DFT results

* hafnium zirconate (HfZrO4) (Cmmm), Mn_i: DD-RSH-CAM shortest Mn–O bond length, q = +5 1.82 Å, shortest Mn–O bond length, q = +4 1.82 Å, shortest Mn–O bond length, q = +3 1.82 Å, shortest Mn–O bond length, q = +2 1.97 Å, shortest Mn–O bond length, q = +1 1.98 Å, shortest Mn–O bond length, q = 0 1.98 Å
* t-hafnium(IV) oxide, Mn_i: HSE (remark: this charge state isn't settled) shortest Mn–O bond length, q = +7 1.80 Å, shortest Mn–O bond length, q = +6 1.81 Å, shortest Mn–O bond length, q = +4 1.84 Å, shortest Mn–O bond length, q = +3 1.85 Å, shortest Mn–O bond length, q = +2 2.08 Å, shortest Mn–O bond length, q = +1 2.16 Å
* ferroelectric LiNbO3 (R3c), Mn on Li's site: DD-RSH-CAM shortest Mn–O bond length, q = +6 1.83 Å, displacement of Mn from the lattice site in charge state +6 0.41 Å, shortest Mn–O bond length, q = +5 1.83 Å, displacement of Mn from the lattice site in charge state +5 0.37 Å, shortest Mn–O bond length, q = +4 1.83 Å, displacement of Mn from the lattice site in charge state +4 0.33 Å